Computed values

a shorted capacitor of wurtzite Al0.67Sc0.33N (0001) between Ru(0001) electrodes, 8 cation planes thick, ordered alloy with zigzag chains of the rarer cation, hcp Ru strained to fit the film, abrupt single-domain model, with 1 N added for each outermost cation at its top interface, polarized toward the top interface; RPBE on r2SCAN+rVV10 geometries (remark: the same calculation in HSE06 missed its lab check); n-type Schottky barrier with polarisation pointing away from the interface: 1.35 eV; electron injection barrier at the electrode to which the polarization points: 1.75 eV; hole injection barrier at the electrode from which the polarization points away: 1.69 eV; φBp at the interface where P points from the film into the electrode: 1.29 eV